Simulation summary

Q: What does DFT-r2SCAN give for a (1 0 0) slab of tetragonal Ba2Cr3As2O2 in I4/mmm (top layer Ba2Cr3As2O2, then Ba2Cr3As2O2)?
A: The moment within spheres of topmost atoms (Cr) is 2.99 μB.

Q: What does r²SCAN+U give for a (01-12) slab of rhombohedral CaNi(CO3)2 in R-3 (top layer C, then O)?
A: The moment within spheres of topmost atoms (Ni) is 1.71 μB.

Q: What does DFT-r2SCAN give for a (3 0 -1) slab of monoclinic CeY3S6 in P21/m (top layer S, then 2 S)?
A: The moment within spheres of topmost atoms (Ce) is 0.98 μB.

Task: estimate the DFT-r2SCAN result for a (0 1 0) slab of double perovskite NaLa2OsO6 (top layer O, then O).
Answer: moment within spheres of topmost atoms (Os) 1.21 μB

Q: What does DFT-r2SCAN give for a (0 0 1) slab of orthorhombic EuCuIn4 in Cmcm (top layer half a layer of In, then In and EuCuIn)?
A: The moment within spheres of topmost atoms (Eu) is 6.91 μB.

Task: estimate the r²SCAN+U result for a (0 0 1) slab of farringtonite-type MgCo2(PO4)2 (top layer half a layer of Mg, then O).
Answer: moment within spheres of topmost atoms (Co) 2.48 μB

Task: estimate the DFT-r2SCAN result for a (1 1 1) slab of L12 Ti3Hg (top layer Ti3Hg, then Ti3Hg).
Answer: moment within spheres of topmost atoms (Ti) 1.36 μB

Q: What does DFT-r2SCAN give for the (100) surface of TiCoPtZn in F-43m (ending in half a plane of CoPt over TiZn)?
A: The moment within spheres of topmost atoms (Co) is 1.66 μB.